HSE06 run on zinc-blende GaAs (F-43m), N on As's site next to O on As's site, charge 0, spin 1/2, about Cs symmetry, nucleus: As with 4 Ga at 2.44 to 2.55 Å, 2.55 Å from the atom with the most spin, mean of 2 alike (remark: this charge is never the stable one; the isotropic part lacks core polarization; in a test radical the isotropic part was over 25% off the all-electron value) finished: ⁷⁵As isotropic hyperfine coupling constant a_iso = 160 MHz, b(⁷⁵As) (anisotropic hf term, A∥ = a + 2b) = 22.7 MHz